First-principles data

According to HSE06, In₂S₃ (indium sulfide) (Cc, monoclinic) has a formation energy of -0.65 eV atom⁻¹. Experimentally, In2S3 (I41/amd) has a formation enthalpy of -355.6 kJ/mol (298 K).
According to r2SCAN+SOC, a Pb_Si center in A15 Nb₃Si (1 of 16 replaced) has a density of states within about 0.4 eV of the Fermi energy of 0.985 states/eV per atom.
According to HISS, a (001) slab of Mg₂PdSn₂ intermetallic (I4₁/amd, tetragonal) (film 9.8 angstroms in thickness) (remark: doubtful) has a WF of 4.09 eV.
According to r2SCAN, a (11-20) slab of CaScSe₂ (calcium scandium selenide) (R-3m, rhombohedral) (film 3.9 angstroms in thickness) has a theoretical band-gap energy of 0.00 eV.
At the PBEsol level, the (010) surface of RbHgF2Br (P21/m) (4.8 Å film) shows a conduction band minimum below the vacuum level of 3.37 eV.
According to HSE06, the Mg₃BN₃ (110) surface (P4/mmm, tetragonal) (film 6.5 angstroms in thickness) has an ionization potential of 4.44 eV.
According to PBEsol, a (110) slab of TiAuAl intermetallic (I4mm, tetragonal) (film 8.3 angstroms in thickness) has a WF of 4.39 eV.
At the r2SCAN+D3(BJ) level, Sr₂SnI₆ (strontium tin iodide) (R-3m, rhombohedral) shows an a-axis lattice constant of 4.672 Å and a lattice parameter c of 63.24 Å.
According to PET-OMat-S (machine-learned potential), ordered Mg₂Si₀.₅Ge₀.₅ (P4/mmm, tetragonal) has a B0 of 60 GPa.
According to PBEsol, the (110) surface of NaRaIrH6 (F-43m) (11.2 Å film) has a conduction band minimum below the vacuum level of 1.47 eV.
According to LDA, a (11-20) slab of Sc₂InSe (scandium indium selenide) (R-3m, rhombohedral) (film 7.3 angstroms in thickness) has a WF of 3.56 eV.
According to r2SCAN, Cs₂TiClBr₅ (I4mm, tetragonal) (remark: doubtful) has a mh* (harmonic average over directions) of 1.333 m_e.
According to r2SCAN+SOC, a Sn_Al center in ZrNb₂Al intermetallic (P4/mmm, tetragonal) (1 of 8 replaced) has a density of states within about 0.4 eV of the Fermi energy of 0.873 states/eV per atom.
At the PBEsol level, a neutral V_Ti center in Ti₂Ru₃Ga intermetallic (P4/mmm, tetragonal) (24-atom supercell, referenced to the pure elements) shows a formation energy E_f of 5.10 eV.
According to WC, a neutral Cu_In center in CuInAl₄O₈ (copper indium aluminum oxide) (F-43m, cubic) (supercell of 56 atoms) has a total magnetic moment per cell of 2 μB and a maximum site-projected spin moment of 0.369 μB.
According to PET-OMat-S+D3(BJ) (machine-learned potential), TiGeTe₆ (C2/m, monoclinic) has a formation energy of -0.30 eV atom⁻¹.